a t-HfO2 (001) slab in vacuum (P42/nmc, 6 cation layers) (indexing cell: 3.6 × 3.6 × 5.2 Å, surface substitution: O → 2 Cl, count on each face: 1 per 25 Å² cell) was studied in r²SCAN+rVV10 (remark: not checked against measurements; the film left that phase as it relaxed, and what it became depends on the search), where its mean bond length of Cl bound to 1 cation (at the face with the higher vacuum level) equals 2.39 Å, its mean Bader charge of Cl bound to 1 cation (at the face with the higher vacuum level) equals -0.59 e, its average bond length of 3-fold coordinated Cl at the surface with the higher vacuum level equals 2.63 Å, its Bader charge averaged over Cl atoms bound to 3 cations on the face of higher vacuum level equals -0.66 e, its average bond length of 2-fold coordinated O at the surface with the higher vacuum level equals 1.92 Å and its Bader charge averaged over O atoms bound to 2 cations on the face of higher vacuum level equals -1.16 e.